Simulation summary

When Heusler UNi2In(110) surface (4.5 Å slab) is calculated with PET-OMat-S (machine-learned potential), the surface energy is 1.16 J/m².
We ran PET-OMat-S (machine-learned potential) on a neutral Zn vacancy (V_{Zn}) (site 2 of 5) in trigonal MgZn5S3Te3 in P3m1, #156 (36-atom supercell, referenced to the pure elements) and found that its formation energy is 1.89 eV.
When trigonal Pt2PdSn6(10-10) surface in P-3m1, #164 (15.7 Å slab) is calculated with DFT-HSE06, the computed band gap is 0.00 eV.
When Ge-site Sn (Sn_{Ge}) in tetragonal Y2CdGe2 in P4/mbm, #127 (1 of 12 replaced) is calculated with r²SCAN+SOC (remark: doubtful: it includes the strain energy of another functional's geometry), the substitution energy is 0.57 eV.
When orthorhombic HfSnGe2O8(100) surface in Cmmm, #65 (9.7 Å slab) is calculated with vdW-DF3-opt2, the ionization energy is 7.97 eV.
When Sn-site Lu (Lu_{Sn}) in L12 Pt3Sn (1 of 8 replaced) is calculated with DFT-HSE06, the density of states within about 0.4 eV of the Fermi level is 0.286 states/eV per atom.
We ran DFT-r2SCAN on a film with its surfaces parallel to the (010) planes of MgCdS2 (~13 Å thick, outermost Mg replaced by Sn) and found that its electron affinity is 3.23 eV.
We ran DFT-r2SCAN on triclinic In2Al3GaAs4Sb2 in P1, #1 and found that its mean distance from Ga to its 4 nearest neighbours is 2.548 Å.
We ran DFT-PBEsol on orthorhombic Mg4TiIn in Amm2, #38 and found that its computed band gap is 0.00 eV.
We ran DFT-HSE06 on tetragonal LaCu2 in I41/amd, #141 and found that its computed band gap is 0.00 eV.
We ran r²SCAN+D3(BJ) on the (100) surface of Zr6AuAg in I4/mmm (11.2 Å film) and found that its density of states within about 0.2 eV of the Fermi level is 1.187 states/eV per atom.
When orthorhombic Ca2NiCuSn4(010) surface in Amm2, #38 (4.4 Å slab) is calculated with DFT-r2SCAN, the surface energy is 0.72 J/m².